{"formula": "delta-Ni₂Al₃", "case": "neutral nickel monovacancy, Ni-rich limit", "xc": "r2SCAN", "E_f (unrelaxed) [eV]": 2.27, "change in net magnetic moment [μB]": 0.0}
{"formula": "orthorhombic Mg₂GeSiN₄", "sg": "#31", "case": "germanium monovacancy", "xc": "HSE06", "(4+/3+) CTL above the VBM [eV]": 0.22, "(4+/3+) CTL below the CBM [eV]": 3.74, "(3+/2+) CTL above the VBM [eV]": 0.67, "(3+/2+) CTL below the CBM [eV]": 3.30, "(2+/1+) CTL above the VBM [eV]": 1.47, "(2+/1+) CTL below the CBM [eV]": 2.50}
{"formula": "LiInSe2", "sg": "Pna21", "case": "Mg on In's site", "xc": "r²SCAN+rVV10 with HSE06 band edges", "300 K emission peak width (FWHM) for capture of a CBM electron by the 0 charge state [eV]": 0.36}
{"formula": "wurtzite GaN", "sg": "P63mc", "case": "Cd on Ga's site next to interstitial Ga", "xc": "r2SCAN", "(2+/0) CTL above the VBM [eV]": 2.15}
{"formula": "garnet Y₃Al₅O₁₂", "case": "sodium interstitial migration, q = +1", "xc": "HSE06", "migration barrier height along [1 1̄ 1] [eV]": 0.45}
{"formula": "phi-Mn₃Al₁₀", "case": "single silicon impurity atom", "xc": "r2SCAN", "remark": "it replaces Al", "enthalpy of solution at saturation [eV]": 0.04, "volume change of the host lattice [Å³ per solute atom]": -5.7}
{"formula": "monoclinic Ba₆Te₃SeS₂", "sg": "#12", "case": "tellurium monovacancy, Wyckoff position 2a (0, 0, 0)", "xc": "HSE06", "remark": "further charges may be stable", "(2+/1+) CTL above the VBM [eV]": 1.51, "(2+/1+) CTL below the CBM [eV]": 0.84}
{"formula": "monoclinic ZrO2", "sg": "P21/c", "case": "C on O's site", "xc": "r2SCAN", "remark": "the host may rearrange around C_O(+4)", "(4+/3+) CTL above the VBM [eV]": 1.79}